Calculated properties

r2SCAN+rVV10 predicts that the reaction Si3H8(g) → SiH(SiH3)2* + H* (dissociative adsorption) at the two atoms of one dimer (bare Ge and bare Ge) on clean Si(001)-2×1 (2.36 nm² cell) has a ΔE_ZPE of the intrinsic activation barrier (adsorbed state → TS) of -0.03 eV, a zero-point vibrational energy (ZPVE) correction to the TS energy, relative to the separated reactants of -0.03 eV, a ΔZPE_ads before reaction of 0.00 eV and a zero-point energy correction to the reaction energy from the separated reactants to the product of 0.00 eV.

r2SCAN+rVV10 predicts that the reaction SiH2Cl2(g) → SiH2Cl* + Cl* (dissociative adsorption) at the two atoms of one dimer (bare Si and bare Si) on otherwise H-covered Si(001)-2×1, with one Ga atom just under the site (2.36 nm² cell) has a ΔE_ZPE of the intrinsic activation barrier (adsorbed state → TS) of -0.04 eV, a zero-point vibrational energy (ZPVE) correction to the TS energy, relative to the separated reactants of -0.02 eV, a ΔZPE_ads before reaction of 0.01 eV and a zero-point energy correction to the reaction energy from the separated reactants to the product of 0.01 eV.

r2SCAN+rVV10 predicts that the etch step (*O)2SiF2 + HF(g) → (*O)SiF3 + *OH (HF breaking the Si-O back bond; once the site has reacted with 1 HF) on hydroxylated α-cristobalite SiO2(101) with 4.9 single silanols per nm² (surface unit cell of 1.63 nm²) has a change in zero-point energy from the adsorbed state to the transition state of -0.07 eV, a ZPE correction to E_TS (referenced to separated reactants) of 0.01 eV, a zero-point energy correction to the pre-reaction adsorption energy of 0.08 eV and a zero-point energy correction to the reaction energy, from separated reactants to product of 0.10 eV.

r2SCAN+rVV10 predicts that the reaction O-H* + O-Hf(C5H5)(NMe2)2* → (O)2Hf(C5H5)(NMe2)* + HNMe2 (later ligand exchange; following O-H* + HfCp(NMe2)3 → O-Hf(C5H5)(NMe2)2* + HNMe2; the grafted Hf is bonded to two O of the surface) on hydroxylated m-ZrO2(-111), OH_br density = 4.5 nm⁻² (br = bridging) (surface cell area 1.33 nm²) has a zero-point energy correction to the activation energy of -0.08 eV and a ZPE correction to the reaction energy, with separated products as the final state of -0.01 eV.

r2SCAN+rVV10 predicts that the etch step (*Si)GeH2(OH) + H2O(g) → *SiH + GeH2(OH)2(g) (H2O breaking the last Ge-Si back bond) on hydrogen-terminated silicon (111) with one Si-H bond per top-layer atom (1.15 nm² supercell) (remark: the reference surface relaxed to a lower form) has a vibrational zero-point correction to ΔE‡ with respect to the pre-reaction adsorption complex of -0.04 eV, a zero-point vibrational energy (ZPVE) contribution to the transition state energy relative to isolated reactants of 0.03 eV, a ZPE correction to E_ads (before reaction) of 0.07 eV and a zero-point energy correction to the reaction energy from separated reactants to separated products of -0.01 eV.

r2SCAN+rVV10 gives the reaction SiMe3(NMe2) → SiMe3* + NMe2* (dissociative adsorption) on bare Cu(111) (0.88 nm² cell) a ΔE_ZPE of the intrinsic activation barrier (adsorbed state → TS) of -0.06 eV, a zero-point vibrational energy (ZPVE) correction to the TS energy, relative to the separated reactants of -0.07 eV, a ΔZPE_ads before reaction of -0.02 eV and a zero-point energy correction to the reaction energy from the separated reactants to the product of -0.05 eV.

r2SCAN+rVV10 predicts that the reaction AsH3(g) + H* → AsH2* + H2(g) (exchange with a surface group; the two bonds swap partners) at a surface Ge atom on hydrogen-covered germanium (110) surface (surface cell area 1.36 nm²) has a ΔE_ZPE of the intrinsic activation barrier (adsorbed state → TS) of -0.06 eV, a zero-point vibrational energy (ZPVE) correction to the TS energy, relative to the separated reactants of -0.03 eV, a ΔZPE_ads before reaction of 0.03 eV and a zero-point energy correction to the reaction energy from the separated reactants to the separated products of -0.09 eV.

r2SCAN+rVV10 predicts that the etch step (*N)2(*NH)SiF + HF(g) → (*N)(*NH)SiF2 + *NH (HF breaking the Si-N back bond (to *N), with a neighbouring group of the surface as the proton's relay) on β-Si3N4 (0001) slab with 6.0 surface NH2 and 6.0 surface NH per square nanometer (surface unit cell of 1.50 nm²) has a change in zero-point energy from the adsorbed state to the transition state of -0.04 eV, a ZPE correction to E_TS (referenced to separated reactants) of 0.01 eV, a zero-point energy correction to the pre-reaction adsorption energy of 0.05 eV and a zero-point energy correction to the reaction energy, from separated reactants to product of 0.12 eV.

r2SCAN+rVV10 gives the reaction HfCl3* → HfCl2* + Cl* (further dissociation; following HfCl4 → HfCl3* + Cl*; the grafted Hf is bonded to three O of the surface) on clean anatase TiO2(101) surface (surface cell area 1.16 nm²) a zero-point energy correction to the activation energy of 0.00 eV and a zero-point correction to ΔE_rxn of 0.00 eV.

r2SCAN+rVV10 gives the ligand transfer F* + SiCl4 → Cl* + SiFCl3, which hands Cl to a top In atom (originally bonded to 6 F) on InF3(01-12) facet (surface unit cell of 1.17 nm²) a change in zero-point energy from the adsorbed state to the transition state of -0.01 eV, a ZPE correction to E_TS (referenced to separated reactants) of 0.01 eV, a zero-point energy correction to the pre-reaction adsorption energy of 0.02 eV and a zero-point energy correction to the reaction energy, from separated reactants to separated products of 0.01 eV.

r2SCAN+rVV10 predicts that the reaction SiH3Cl(g) → SiH3* + Cl* (dissociative adsorption) at two neighbouring top atoms (bare Si and bare Si) on otherwise H-terminated 4H-SiC(0001) (surface cell area 0.98 nm²) (remark: its electronic state is in doubt) has a ΔE_ZPE of the intrinsic activation barrier (adsorbed state → TS) of -0.03 eV, a zero-point vibrational energy (ZPVE) correction to the TS energy, relative to the separated reactants of -0.01 eV, a ΔZPE_ads before reaction of 0.02 eV and a zero-point energy correction to the reaction energy from the separated reactants to the product of 0.05 eV.

r2SCAN+rVV10 gives the etch step *PtF4 + *F → PtF5(g) (the Pt is an adatom, and takes F from the terrace) on Pt(111) with 3.7 F per nm² on its terrace (1.07 nm² cell) (remark: its electronic state is in doubt; other bonds change too) a ZPE correction to the activation energy of 0.00 eV.

r2SCAN+rVV10 gives the etch step *NbOF2 + *F → NbOF3(g) (the Nb is an adatom, and takes F from the terrace) on F-covered Nb(110) (0.8 F atoms per nm² on the terrace) (surface unit cell of 1.23 nm²) (remark: its electronic state is in doubt; the saddle may be that of another motion) a ZPE correction to the activation energy of -0.01 eV.

r2SCAN+rVV10 predicts that the reaction H(g) + CH3* → CH2* + H2(g) (abstraction by a radical) at a surface C atom on diamond (111) face with all other surface sites capped by H atoms (H bonded to a neighbouring C, A = 0.88 nm² per cell) has a ΔE_ZPE of the intrinsic activation barrier (adsorbed state → TS) of -0.08 eV, a zero-point vibrational energy (ZPVE) correction to the TS energy, relative to the separated reactants of -0.05 eV, a ΔZPE_ads before reaction of 0.03 eV and a zero-point energy correction to the reaction energy from the separated reactants to the separated products of -0.13 eV.

r2SCAN+rVV10 gives the reaction O-H* + O-SiMe2(NMe2)* → (O)2SiMe2* + HNMe2 (later ligand exchange; following O-H* + SiMe2(NMe2)2 → O-SiMe2(NMe2)* + HNMe2; the grafted Si is bonded to one O of the surface) on amorphous InGaZnO4 with 6.9 OH/nm² (surface cell area 1.16 nm²) (remark: one patch of a glass that a learned potential made; the saddle covers only part of the step) a zero-point energy correction to the activation energy of 0.04 eV.

r2SCAN+rVV10 gives the reaction SiMe3* → SiMe2* + Me* (further dissociation; following SiMe3(NMe2) → SiMe3* + NMe2*; the grafted Si is bonded to one Al of the surface) on uncovered Al(111) surface (surface cell area 1.10 nm²) a ΔE_ZPE for the forward barrier, measured from the beginning of the path of -0.04 eV.

r2SCAN+rVV10 gives the ligand transfer F* + HCOOH → HCOO* + HF, which hands HCOO to a top Zn atom (originally bonded to 4 F and 1 O) on fluorinated wurtzite ZnO (10-10) surface with an F coverage of 11.9 nm⁻² (surface unit cell of 1.34 nm²) (remark: the surface is metastable, as it has a lower form) a change in zero-point energy from the adsorbed state to the transition state of -0.09 eV, a ZPE correction to E_TS (referenced to separated reactants) of -0.03 eV, a zero-point energy correction to the pre-reaction adsorption energy of 0.06 eV and a zero-point energy correction to the reaction energy, from separated reactants to separated products of -0.06 eV.

r2SCAN+rVV10 gives the reaction Ti(NMe2)3* → Ti(NMe2)2* + NMe2* (further dissociation; following Ti(NMe2)4 → Ti(NMe2)3* + NMe2*; the grafted Ti is bonded to three Ru of the surface) on uncovered Ru(0001) surface (surface cell area 1.01 nm²) a zero-point energy correction to the activation energy of -0.03 eV and a zero-point correction to ΔE_rxn of -0.01 eV.

r2SCAN+rVV10 gives the reaction Si (adatom) + Al (top layer) → Si (top layer) + Al (adatom) (an adatom's exchange into the top layer) on bare AlN(10-10) surface (surface cell area 1.23 nm²) a zero-point energy correction to the activation energy of -0.01 eV and a zero-point correction to ΔE_rxn of 0.01 eV.

r2SCAN+rVV10 predicts that the reaction SiMe3(NMe2) → SiMe3* + NMe2* (dissociative adsorption) on bare Cu2O(111) (1.24 nm² cell) (remark: the reference surface relaxed to a lower form) has a ΔE_ZPE of the intrinsic activation barrier (adsorbed state → TS) of -0.03 eV, a zero-point vibrational energy (ZPVE) correction to the TS energy, relative to the separated reactants of -0.03 eV, a ΔZPE_ads before reaction of -0.01 eV and a zero-point energy correction to the reaction energy from the separated reactants to the product of -0.02 eV.

r2SCAN+rVV10 predicts that the etch step *GaF3 + HF(g) → *GaF3-F + H (on 1 O) (HF splitting its H-F bond) on fluorinated β-Ga2O3(010), with 2.9 terminal F and 8.7 bridging F per nm² (1.37 nm² supercell) (remark: the surface is metastable, as it has a lower form) has a vibrational zero-point correction to ΔE‡ with respect to the pre-reaction adsorption complex of -0.07 eV, a zero-point vibrational energy (ZPVE) contribution to the transition state energy relative to isolated reactants of 0.00 eV, a ZPE correction to E_ads (before reaction) of 0.07 eV and a ZPE correction to the reaction energy (separated reactants → product) of 0.13 eV.

r2SCAN+rVV10 gives the etch step *Ga + *OH + HF(g) + HF(g) → *Ga-F + HF(g) + H2O(g) (HF turning OH into H2O, with a second HF as the proton's relay) on OH- and H-covered (10-10) face of GaN (one OH on each topmost gallium, one H on each topmost nitrogen) (0.99 nm² supercell) (remark: the saddle covers only a later part of the step) a zero-point correction to the activation barrier (from the start of the path) of 0.01 eV and a zero-point vibrational energy (ZPVE) contribution to the transition state energy relative to isolated reactants of 0.15 eV.

r2SCAN+rVV10 gives the etch step CH3F(g) → CH3 (on 2 Ni) + F (on 1 Si) (CH3F breaking its C-F bond) on clean (010) facet of NiSi (space group No. 62, Pnma setting, b shortest) (surface unit cell of 1.13 nm²) (remark: the surface is metastable, as it has a lower form) a change in zero-point energy from the adsorbed state to the transition state of -0.08 eV, a ZPE correction to E_TS (referenced to separated reactants) of -0.04 eV, a zero-point energy correction to the pre-reaction adsorption energy of 0.04 eV and a zero-point energy correction to the reaction energy, from separated reactants to product of -0.05 eV.

r2SCAN+rVV10 predicts that the reaction AlMe2* → AlMe* + Me* (further dissociation; following AlMe3 → AlMe2* + Me*; the grafted Al is bonded to three Rh of the surface) on uncovered Rh(111) surface (surface cell area 0.99 nm²) (remark: r2SCAN+rVV10's magnetism here may be an artefact) has a zero-point energy correction to the activation energy of -0.02 eV and a zero-point correction to ΔE_rxn of -0.02 eV.